DFT results

Compound, Case, Functional, Remark, Result
a free-standing (-111) film of 3 cation layers cut from monoclinic (P21/c) ZrO2, "in-plane lattice relaxed, with areas as cut, bare", HSE06 on r²SCAN+rVV10 geometries, not checked against measurements; the k-mesh can miss a band edge, ionisation energy (mean of both faces) 7.63 eV; electron affinity (mean of both faces) 2.47 eV; calculated band gap (counting any surface states) 5.16 eV
a free-standing (101) film of 5 cation layers cut from tetragonal (P42/nmc) Hf0.5Zr0.5O2, "indexed on a 3.6 × 3.6 × 5.2 Å cell, Hf and Zr in alternate planes, with 1 × (O replaced by 2 F) on each face per 45 Å² cell", r²SCAN+rVV10, the same calculation in HSE06 missed its lab check; the k-mesh can miss a band edge, "ionisation energy (from the bulk band edge, face with the higher vacuum level) 8.43 eV; ionisation energy (from the bulk band edge, face with the lower vacuum level) 8.40 eV"
a free-standing (001) film of 8 cation layers cut from tetragonal (P42/nmc) HfO2, "indexed on a 3.6 × 3.6 × 5.2 Å cell, in-plane lattice relaxed, with areas as cut, bare", HSE06 on r²SCAN+rVV10 geometries, "not checked against measurements; the film left that phase as it relaxed, and what it became depends on the search; the k-mesh can miss a band edge", ionisation energy (mean of both faces) 9.21 eV; electron affinity (mean of both faces) 3.40 eV; calculated band gap (counting any surface states) 5.81 eV